First-principles data

ordered GaSe0.5S0.5 (P3m1), Cl_{Se} defect (site 4 of 4), 1/12 substitution | PBE+D3(BJ) (remark: doubtful) | cell spin magnetic moment 0.171 Bohr magnetons | largest on-site spin moment 0.011 Bohr magnetons
MgCdZn2O4 (P3m1), Ni substituting for Zn (site 1 of 2), 1 in 8 | DFT (PBEsol) | cell spin magnetic moment 2.063 Bohr magnetons | largest on-site spin moment 1.548 Bohr magnetons
HfSnO4 (P-4m2), Ta substituting for Sn, 1 in 4 | DFT (r2SCAN) (remark: doubtful) | cell spin magnetic moment 0.003 Bohr magnetons | largest on-site spin moment 0.003 Bohr magnetons
Ba2H3NO6 (P-62m), La_{Ba} defect, 1/4 substitution | DFT (PBEsol) | cell spin magnetic moment 1 Bohr magnetons | largest on-site spin moment 0.224 Bohr magnetons
Al4PAs2Sb (R3m), neutral As vacancy (site 2 of 2), 32-atom cell | DFT (PBEsol) (remark: doubtful) | cell spin magnetic moment 0.333 Bohr magnetons | largest on-site spin moment 0.029 Bohr magnetons
antifluorite Li2S (Fm-3m), Cd substituting for Li, 1 in 32 | DFT (PBE) | cell spin magnetic moment 0.999 Bohr magnetons | largest on-site spin moment 0.214 Bohr magnetons
Mg2SnSiO6 (R3), B substituting for Si, 1 in 4 | DFT (r2SCAN) | cell spin magnetic moment 1 Bohr magnetons | largest on-site spin moment 0.231 Bohr magnetons
Cs2NiO2 (I4/mmm), Li_{Ni} defect, 1/5 substitution | DFT (PBEsol) | cell spin magnetic moment 7 Bohr magnetons | largest on-site spin moment 1.132 Bohr magnetons
chalcopyrite CuAlS2, Cu_{Al}⁰ defect, 32-atom supercell | DFT (PBEsol) (remark: doubtful) | cell spin magnetic moment 0.376 Bohr magnetons | largest on-site spin moment 0.040 Bohr magnetons
Na2SeO4 (Fddd), neutral Se vacancy, 28-atom cell | TPSS | cell spin magnetic moment 6 Bohr magnetons | largest on-site spin moment 1.222 Bohr magnetons
Sr4MgZnN4 (Cmmm), neutral Sr vacancy (site 2 of 2), 30-atom cell | DFT (r2SCAN) (remark: doubtful: the moment doesn't fit the electron count, so bands are partly filled on this k-mesh) | cell spin magnetic moment 1.829 Bohr magnetons | largest on-site spin moment 0.347 Bohr magnetons
GaAl2P3 (P3m1), P_{Ga}⁰ defect, 24-atom supercell | DFT (r2SCAN) (remark: doubtful) | cell spin magnetic moment 0.101 Bohr magnetons | largest on-site spin moment 0.013 Bohr magnetons
SnGe2SiO8 (C2), Bi substituting for Ge, 1 in 4 | DFT (PBEsol) | cell spin magnetic moment 1 Bohr magnetons | largest on-site spin moment 0.245 Bohr magnetons
ordered W0.25Mo0.75O3 (Pm), N_{O} defect (site 10 of 12), with 8.33% nitrogen | revPBE | cell spin magnetic moment 1 Bohr magnetons | largest on-site spin moment 0.298 Bohr magnetons
BaSr2Ti3O9 (P-3m1), v_{Ti}⁰ defect (site 1 of 2), 30-atom supercell | DFT (LDA) | cell spin magnetic moment 3.914 Bohr magnetons | largest on-site spin moment 0.363 Bohr magnetons
GaAl3As2SbP (Pm), v_{Al}⁰ defect (next to 3 As and 1 Sb), 32-atom supercell | DFT (LDA) (remark: doubtful) | cell spin magnetic moment 0.000 Bohr magnetons | largest on-site spin moment 0.000 Bohr magnetons
InGa2N3 (P3m1), Pb_{In} defect (site 1 of 2), 1/6 substitution | DFT (r2SCAN) (remark: doubtful) | cell spin magnetic moment 0.125 Bohr magnetons | largest on-site spin moment 0.023 Bohr magnetons
MoSeTe (P-6m2), Sb substituting for Te, 1 in 8 | rVV10 (remark: doubtful: the moment doesn't fit the electron count, so bands are partly filled on this k-mesh) | cell spin magnetic moment 0.750 Bohr magnetons | largest on-site spin moment 0.095 Bohr magnetons
In2GaAlO6 (R3), neutral Ga vacancy, 40-atom cell | DFT (PBE) | cell spin magnetic moment 2.999 Bohr magnetons | largest on-site spin moment 0.377 Bohr magnetons
Mo4S3Se2Te3 (P3m1), Fe substituting for Mo (site 2 of 4), 1 in 12 | r2SCAN+rVV10 (remark: doubtful: the moment doesn't fit the electron count, so bands are partly filled on this k-mesh) | cell spin magnetic moment 1.843 Bohr magnetons | largest on-site spin moment 2.068 Bohr magnetons
ordered AlP0.5As0.5 (P-4m2), Ti_{Al} defect (next to 4 P), 1/16 substitution | DFT (LDA) | cell spin magnetic moment 1 Bohr magnetons | largest on-site spin moment 0.971 Bohr magnetons
HfSiC2 (R3m), v_{Hf}⁰ defect, 28-atom supercell | DFT (PBEsol) | cell spin magnetic moment 2 Bohr magnetons | largest on-site spin moment 0.397 Bohr magnetons
Ga4AlP3As2 (Cm), v_{P}⁰ defect (next to 2 Al and 2 Ga), 30-atom supercell | DFT (LDA) (remark: doubtful) | cell spin magnetic moment 0.405 Bohr magnetons | largest on-site spin moment 0.154 Bohr magnetons
α-PbO2-type GeO2, Ag_{Ge} defect, with 25% silver | r2SCAN+rVV10 | cell spin magnetic moment 1 Bohr magnetons | largest on-site spin moment 0.359 Bohr magnetons
HfO2 (P42/nmc), N substituting for O, under -2% of biaxial strain in the (001) plane, 25% N | DFT (PBEsol) (remark: doubtful: the moment doesn't fit the electron count, so bands are partly filled on this k-mesh) | cell spin magnetic moment 0.649 Bohr magnetons | largest on-site spin moment 0.291 Bohr magnetons
ordered GaP0.4As0.6 (Cm), v_{As}⁰ defect (site 1 of 2), 30-atom supercell | rSCAN (remark: doubtful: the moment doesn't fit the electron count, so bands are partly filled on this k-mesh) | cell spin magnetic moment 0.889 Bohr magnetons | largest on-site spin moment 0.190 Bohr magnetons
InBiPBr, S substituting for Br in a sheet, under +2% of biaxial strain in its plane, 11.1% S | DFT (PBEsol) (remark: doubtful) | cell spin magnetic moment 0.454 Bohr magnetons | largest on-site spin moment 0.038 Bohr magnetons
MoSSe (Cm), vanadium at the molybdenum position (next to 2 S and 4 Se), 1/8 substitution | HSE03 (remark: doubtful) | cell spin magnetic moment 0.500 Bohr magnetons | largest on-site spin moment 0.407 Bohr magnetons
PtSSe (P3m1), neutral H interstitial, 24-atom cell | DFT (PBE) (remark: doubtful) | cell spin magnetic moment 0.000 Bohr magnetons | largest on-site spin moment 0.000 Bohr magnetons
ordered Ge0.75Si0.25 (P63mc), P_{Ge} defect (next to 4 Ge), 1/24 substitution | WC (remark: doubtful) | cell spin magnetic moment 0.001 Bohr magnetons | largest on-site spin moment 0.000 Bohr magnetons
A-type Y2O3 (P-3m1), neutral H interstitial, 30-atom cell | DFT (PBEsol) | cell spin magnetic moment 1 Bohr magnetons | largest on-site spin moment 0.059 Bohr magnetons
AlBN2 (P3m1), neutral N vacancy (next to 1 B), under -1% of biaxial strain in the (0001) plane, 36-atom cell | DFT (r2SCAN) | cell spin magnetic moment 1 Bohr magnetons | largest on-site spin moment 0.285 Bohr magnetons